First-principles data

## AuSn5Se4 (space group I4/mmm)
Boltzmann equation in r²SCAN+rVV10 results
average frequency-normalised phonon broadening at 300 K from r2SCAN including dispersion interactions: 10.3 %

## pyroxene-type BiGaO3
DD-RSH-CAM with spin-orbit coupling results
theoretical DD-RSH-CAM direct–fundamental gap difference Eg,dir − Eg: 0.02 eV

## CdAlSbTe (space group Pmn21)
hybrid DFT (HSE06) results
theoretical direct gap Eg^dir: 1.75 eV
theoretical energy gap including spin-orbit interaction: 1.52 eV
mass per unit volume: 5.04 g/cm3
energy above the convex hull of competing phases: 11 meV atom⁻¹

## Al4C2SeS (space group I-4), (101) surface
DFT (r2SCAN) results
remark: may be polar
surface energy: 1.67 J/m²

## TiW7 (space group R-3m)
optB86b-vdW results
mass per unit volume: 17.55 g/cm3
energy above the convex hull of competing phases: 6 meV atom⁻¹
DOS at the Fermi level: 0.45 per eV per atom

## HfNb2C (space group Cmmm)
DFT (r2SCAN) results
magnetic moment per atom: 0.00 μB per atom

## ordered Hg0.5Zn0.5Te0.75S0.25 (space group C2)
r²SCAN+rVV10 results
ΔEf: -0.39 eV/atom

## Sc4Bi3Te (space group Cmmm)
the Boltzmann equation for a metal (r²SCAN, scaled by Ziman's formula, with PBEsol's spin-orbit correction) results
ρph(77 K) from Ziman's formula (r2SCAN, with any SOC correction): 4.15 μΩ·cm

## AlGeTe3 (space group P-31m), temperature: 600, carriers: electrons, doping: 19
DFT (r2SCAN) results
electron drift mobility along the second-best axis at T = 600 K from AMSET: 50 cm² V⁻¹ s⁻¹
fraction of electron scattering due to polar phonons in the pure crystal at 600 K: 86 %
inverse electron lifetime due to polar phonons in the impurity-free crystal at 600 K: 67.2 per ps
AMSET-calculated mobility at 600 K for an electron concentration of 10¹⁹ cm⁻³: 33 cm² V⁻¹ s⁻¹
electrical conductivity σ calculated with AMSET for 10¹⁹ cm⁻³ electron doping at 600 K: 53 S/cm
n-type PF_max at 600 K (AMSET, best axis): 49.3 μW/(cm K²)

## KBa12Ag5 (space group Immm)
DFT (r2SCAN) results
mass per unit volume: 4.17 g/cm3
cohesive energy Ec: 2.32 eV/atom
DOS at the Fermi level: 0.84 per eV per atom

## Nb5Al2C3 (space group R-3m)
DFT (PBEsol) results
shear modulus of elasticity: 135 GPa
Young's modulus E: 331 GPa

## Ra3BiO (space group Pm-3m)
r²SCAN+rVV10 results
bulk modulus: 37 GPa

## NiAsO3 (space group P-31m)
Meep, on r²SCAN+U with the gap of HSE06 results
extinction ratio of the wire-grid polarizer at 248 nm: 17.1 dB
transmittance of the wire-grid polarizer at 248 nm: 56 %

## La3AlO6 (space group Cmc21)
HSE06 with independent particles results
HSE06 Abbe number: 46.7
electronic contribution to the relative permittivity from HSE06 bands at the independent-particle level: 3.54

## MgCdZn2Te4 (space group I-4), temperature: 900, bands: hse06, carriers: electrons, doping: 19
r²SCAN's bands fitted to HSE06's (with spin-orbit coupling) results
band gap used in the calculation (HSE06 with spin-orbit coupling): 2.04 eV

## ZnGaAsS (space group R3m)
strained cells' levels (r²SCAN, without spin-orbit coupling) results
valence-band deformation potential: 3.3 eV

## Pt2Si (space group I4/mmm)
Eliashberg theory (on r²SCAN's linear response, with PBEsol's spin-orbit correction) results
Sommerfeld coefficient γ (r2SCAN, SOC-corrected where applicable): 2.25 mJ/(mol K²)
anisotropic Eliashberg Tc (r2SCAN, with any spin-orbit correction): 0.3 K
EPC constant λ: 0.27
isotropic Eliashberg Tc: 0.0 K
product λ⟨ω²⟩ of EPC constant and mean square phonon frequency in r2SCAN, with any SOC correction: 117 meV²
r2SCAN logarithmically averaged phonon energy ħω_log, with the spin-orbit coupling correction if any: 11.9 meV

## Cu2InS3 (space group Fdd2)
r²SCAN+rVV10 results
remark: without scattering by electrons; metallic, and in good metals electrons carry most of the heat; the lattice part leaves out scattering by electrons, so may be too high
lattice thermal conductivity κa at 300 K from r2SCAN BTE calculations: 10.78 W/(m·K)
κL along b at 300 K (r2SCAN, phonon BTE): 9.04 W/(m·K)
lattice thermal conductivity along the c axis at 300 K (BTE, r2SCAN): 10.85 W/(m·K)
isotropic average of the lattice thermal conductivity tensor at 300 K without isotopic disorder (phonon Boltzmann equation, r2SCAN meta-GGA): 10.30 W/(m·K)
κL along the highest-κ direction at 300 K (r2SCAN, BTE): 10.85 W/(m·K)

## ordered In0.5Ga0.5N (space group I-42d)
strained cells' levels (r²SCAN, without spin-orbit coupling) results
valence-band deformation potential: 1.5 eV

## Ba2Rh2Sn (space group Immm)
r²SCAN+rVV10 results
mass per unit volume: 7.57 g/cm3
energy above the convex hull of competing phases: 57 meV atom⁻¹
cohesive energy Ec: 4.37 eV/atom
DOS at the Fermi level: 0.94 per eV per atom

## Zr3Al3C (space group Fd-3m)
DFT (r2SCAN) results
phonon-limited resistivity at 300 K along the most conductive direction (r2SCAN, with any spin-orbit correction): 161.40 μΩ·cm

## BeO (space group P42/mnm)
PBEsol, with HSE06's band energies results
hole mobility weighted by the density-of-states effective mass to the power 3/2: 540 cm² V⁻¹ s⁻¹
hole mobility perpendicular to the c axis in a tetragonal, trigonal or hexagonal crystal: 100 cm² V⁻¹ s⁻¹

## Sc2O (space group I41/amd)
DFT (r2SCAN) results
hyperbolic bandwidth: 0.00 eV
chroma C*: 5
lightness in CIE L*a*b* colour space: 74
a* (+ red, − green): -3
b*: 3
smallest principal value of ħω_p: 2.32 eV

## Ca2CuN2 (space group I4/mmm)
Meep, on r²SCAN+rVV10 results
wire-grid PER at 193 nm: 26.6 dB
transmission of the wire grid at 193 nm: 31 %

## CsSbF6 (space group R-3)
optB86b-vdW results
ΔEf: -2.66 eV/atom

## zircon-type NbBO4
r²SCAN+rVV10 results
ΔEf: -2.86 eV/atom

## Bi2AlSe4Br (space group C2/m)
r²SCAN+rVV10 results
theoretical energy gap: 1.60 eV

## BiMn2O6 (space group P-31m)
r²SCAN+U results
mean atomic volume: 11.1 Å^3/atom

## Ta2S (space group P4/nmm)
vdW-DF3-opt2 results
ΔEf: -0.64 eV/atom

## YHfF7 (space group P21), gap: own, wavelength: 589, thickness: 500
r²SCAN with independent particles and r²SCAN0's gap, at 589 nm results
real part of the refractive index at 589 nm (provided the direct gap exceeds the photon energy): 1.446
birefringence Δn at 589 nm for a photon energy below the direct gap: 0.012

## Mg2TaN2 (space group P-3m1)
r²SCAN+rVV10 results
ΔEf: -0.96 eV/atom

## As8Se3 (space group R-3m)
r²SCAN+D4 results
hyperbolic bandwidth: 0.00 eV
chroma C*: 3
lightness in CIE L*a*b* colour space: 80
a* (+ red, − green): -1
b*: -3
fraction of incident solar radiation absorbed by a flat surface: 47 %